Calculated properties

formula	space group	case	method	remark	result	measured
TiGeSiO6	P2	-2% uniaxial strain along [010]	PBEsol	-	volume 16.7 Å³ per atom	-
SiO2	P6422	-2.4% biaxial strain in the (11-20) plane	PBEsol	-	strain energy E_s 10.10 meV atom⁻¹; average in-plane stress (tensile positive) -4.860 GPa	-
Cd3S2Se	Cm	-2.25% biaxial strain in the (100) plane	PW91	-	calculated band gap 0.81 eV	-
Zn2TeS	P-4m2	-	PET-OMAD-S+D3(BJ) (machine-learned potential)	-	E_form -0.54 eV atom⁻¹	-
ordered Si2.5Ge0.5N4	Cc	+4.5% shear strain between [001] and [010]	PBEsol	-	mean nearest-neighbour distance 1.744 Å; shortest center-to-vertex distance in the Si coordination polyhedron 1.718 Å; maximum first-shell Si–neighbour separation r_max 1.771 Å	-
CdMg6Se3Te4	R3m	-	PBEsol	-	E_form -0.90 eV atom⁻¹	-
Ta2PdS6	-	2D form, +1.5% biaxial strain in its plane	PBE	-	average DOS within approximately ±0.2 eV of the Fermi level 0.090 states/eV per atom; strain energy E_s 5.182 meV atom⁻¹; mean in-plane stress (σ_xx + σ_yy)/2 (negative in compression) 1.703 N/m	-
K2LiScCl6	Fm-3m	-	r2SCAN	-	volume 24.9 Å³ per atom	-
monoclinic AlNbO4	-	-	PBEsol	-	volume 11.7 Å³ per atom	-
V2TaTiC4	P2/c	-1.5% biaxial strain in the (100) plane	PBE	doubtful	strain energy E_s 8.625 meV atom⁻¹	-
Pd	-	-	EAM (force field)	-	K_0 195 GPa	bulk modulus 181 GPa (fcc)
ZrSn3S8	R-3m	+0.8% uniaxial strain along [0001]	PBE	-	avg. transverse strain ε_T -0.143 %	-